Simulation summary

We ran HSE06+D3(BJ) on S replacing O near the interface of amorphous HfO$_2$ on a single WS$_2$ layer (distance to interface 1 = 0.7 Å, in a-HfO$_2$, Hf coordination number 2) (remark: one site in one model; not converged with the cell's size; this method missed its lab check) and found that its Fermi level at the +2/0 charge-state crossover, relative to the monolayer WS$_2$ VBM is 0.76 eV, its E$_C$ − ε(+2/0) for monolayer WS$_2$ is 1.31 eV, its (+2/0) charge transition level above the VBM of amorphous HfO$_2$ is 2.02 eV and its trap depth below the conduction band of amorphous HfO$_2$, +2/0 transition is 3.53 eV.